Computed values

- amorphous HfO2 between Pt(111) electrodes, model's only Hf atom bonded to five O in the amorphous HfO2 in a stack: PBEsol on r²SCAN geometries (remark: atoms' shifts narrowly missed their lab check; one small model of the interface; the stack has a lower, rebuilt form; the shift's zero is unsure by a few tenths of an eV; the frozen core made Hf's shifts 21% too large in test molecules) initial-state Hf 4f binding-energy shift (relative to the mean line 3 to 5.5 Å from the metal in the amorphous HfO2) -0.10 eV